Computed values

[r²SCAN+rVV10] OH-covered am-Al2O3 in a rearranged geometry, with 0.9 × 10¹⁴ OH/cm² replaced by Br, 1.11 nm² cell (remark: one patch of a glass that a learned potential made): vacuum-level shift ΔE_vac from the unmodified surface, with the slab-interior potential as reference = 0.34 eV
[HSE06//r²SCAN+rVV10] hydroxylated rutile SnO2(110), with 4.7 terminal OH and 4.7 bridging OH per nm², after adsorbing 6.2 HF per nm², 1.29 nm² cell (remark: sensitive to the slab's thickness): vacuum-level shift ΔE_vac from the unmodified surface, with the slab-interior potential as reference = 0.42 eV
[r²SCAN+rVV10] initially clean m-ZrO2(-111) after O → 2 Cl exchange at 6.8 O sites per nm², 1.33 nm² cell (remark: a rebuilt layer, which a real surface needn't reach): vacuum-level shift ΔE_vac from the unmodified surface, with the slab-interior potential as reference = 1.54 eV
[r²SCAN+rVV10] rearranged form of bare monoclinic HfO2(001), after replacing 11.4 O per nm² by S, 1.05 nm² cell (remark: a rebuilt layer, which a real surface needn't reach): vacuum-level shift ΔE_vac from the unmodified surface, with the slab-interior potential as reference = 0.39 eV
[HSE06//r²SCAN+rVV10] AlN(10-10), with one NH2 on each top Al and one H on each top N, after replacing 6.5 NH2 per nm² by F, 0.93 nm² cell: vacuum-level shift ΔE_vac from the unmodified surface, with the slab-interior potential as reference = 2.57 eV
[r²SCAN+rVV10] initially bare α-quartz SiO2(0001), closed by siloxane bridges, after adsorbing 4.9 HF per nm², 1.44 nm² cell (remark: a rebuilt layer, which a real surface needn't reach): vacuum-level shift ΔE_vac from the unmodified surface, with the slab-interior potential as reference = -0.05 eV
[r²SCAN+rVV10] initially clean amorphous InGaZnO4 after adsorption of 0.9 HBr/nm², 1.16 nm² cell (remark: one patch of a glass that a learned potential made): vacuum-level shift ΔE_vac from the unmodified surface, with the slab-interior potential as reference = -0.13 eV
[RPBE//r²SCAN+rVV10] F-decorated MoS2 single layer, 1.4 F adatoms per nm², 1.40 nm² cell: vacuum-level shift ΔE_vac from the unmodified surface, with the slab-interior potential as reference = 0.21 eV
[HSE06//r²SCAN+rVV10] silicon (111) surface, fully hydrogen-terminated with one H per top Si atom, after adsorbing 1.7 H per nm², 1.15 nm² cell (remark: a rebuilt layer, which a real surface needn't reach; r2SCAN+rVV10 missed its lab check on level shifts): vacuum-level shift ΔE_vac from the unmodified surface, with the slab-interior potential as reference = 0.14 eV
[r²SCAN+rVV10] initially bare GaN(10-10), after adsorbing 1.0 HF per nm², 0.99 nm² cell: vacuum-level shift ΔE_vac from the unmodified surface, with the slab-interior potential as reference = 0.45 eV
[HSE06//r²SCAN+rVV10] rearranged bare β-Ga2O3(010) after HF adsorption to a coverage of 5.1 nm⁻², 1.37 nm² cell (remark: a rebuilt layer, which a real surface needn't reach): vacuum-level shift ΔE_vac from the unmodified surface, with the slab-interior potential as reference = -0.06 eV
[rev-vdW-DF2//r²SCAN+rVV10] originally adsorbate-free bixbyite In2O3(111) following oxygen-to-chlorine exchange (1.7 O removed per nm², 2 Cl added per O removed), 1.78 nm² cell: vacuum-level shift ΔE_vac from the unmodified surface, with the slab-interior potential as reference = 0.56 eV
[HSE06//r²SCAN+rVV10] initially bare Si0.5Ge0.5(100), with buckled dimers (p(2×2)), after adsorbing 1.6 Br per nm², 1.23 nm² cell (remark: one random arrangement of the alloy; r2SCAN+rVV10 missed its lab check on level shifts): vacuum-level shift ΔE_vac from the unmodified surface, with the slab-interior potential as reference = 0.38 eV
[rev-vdW-DF2//r²SCAN+rVV10] Cl-substituted β-Si3N4(10-10) (3.0 N nm⁻² removed from the bare surface, 3 Cl added per N removed), 1.32 nm² cell (remark: a rebuilt layer, which a real surface needn't reach; this coverage is unstable against its neighbours, or a lower structure was missed): vacuum-level shift ΔE_vac from the unmodified surface, with the slab-interior potential as reference = -0.08 eV
[RPBE//r²SCAN+rVV10] hydroxylated wurtzite ZnO(0001), with 5.6 bridging OH per nm², after adsorbing 7.4 HF per nm², 1.08 nm² cell (remark: a rebuilt layer, which a real surface needn't reach; the polar slab has an unscreened field): vacuum-level shift ΔE_vac from the unmodified surface, with the slab-interior potential as reference = 1.73 eV
[rev-vdW-DF2//r²SCAN+rVV10] MgO(100) slab with 11.4 HF per nm² adsorbed on its originally bare surface, 1.41 nm² cell (remark: a rebuilt layer, which a real surface needn't reach): vacuum-level shift ΔE_vac from the unmodified surface, with the slab-interior potential as reference = 0.03 eV